Computed values

At the r2SCAN level, orthorhombic RuNiNd in Imma (remark: 4f moments left out; the magnetic order is undecided) shows a net magnetization of 0.1 μB per atom.
According to PET-MAD corrected by r2SCAN, by classical dynamics at 300 K, orthorhombic NiB in Cmcm (temperature: 1600) has a linear thermal expansion coefficient at 300 K from molecular dynamics with a DFT-corrected potential of 12.3 10⁻⁶/K.